Crystal	Space group	System	Theory	Remark	Result
tetragonal NaGaSe<sub>2</sub>	I4/mcm, No. 140	-	DFT (PBE)	-	density 4.364 g/cm³; mean distance to the nearest neighbour 2.653 Å; lattice constant a 7.690 Å; lattice constant c 6.450 Å; mean distance from the Na site to its first shell of neighbours 3.261 Å
zirconium molybdenum rhenium sulfide (ZrMo₂ReS₈)	No. 156	-	optB88-vdW	doubtful	density of states within about 0.4 eV of the Fermi level 0.287 states/eV per atom
ScBi2FeO6	R3	-	PBEsol+U	-	calculated band gap 2.03 eV
rhombohedral Li<sub>2</sub>BiNbO<sub>6</sub>	R-3, No. 148	+1% equibiaxial strain in (0001)	DFT (PBE)	-	calculated band gap 1.23 eV
HfMoP2	Imm2	-	SevenNet-0 (machine-learned potential)	-	volume 16.2 Å³/atom
TaNi3Cu3Ga	Pmmm	-2.4% uniaxial strain along [100], other dimensions held	DFT (PBEsol)	-	mean distance to the nearest neighbour 2.454 Å; shortest distance from Ga to its first shell of neighbours 2.442 Å; longest distance from Ga to its first shell of neighbours 2.632 Å
trigonal ZrSi<sub>3</sub>C<sub>2</sub>Ge<sub>2</sub>	P3m1, No. 156	-	rev-vdW-DF2	-	density of states within about 0.2 eV of the Fermi level 0.379 states/eV per atom
HfAsI	P3m1	+2% biaxial strain in the (0001) plane, other dimensions held	PBE+D3(BJ)	-	lowest optical phonon at the zone centre (negative if imaginary) 74.63 cm⁻¹; mean electronic relative permittivity 11.44